{"formula": "initially bare Cu(100), after adsorbing 3.9 H per nm²", "case": "1.01 nm² cell", "xc": "r2SCAN+rVV10", "remark": "from a provisional projection", "mean H-Cu ICOHP (added H bonded to 4 Cu) [eV]": -0.97, "mean H-Cu bond order ICOBI (added H bonded to 4 Cu)": 0.12}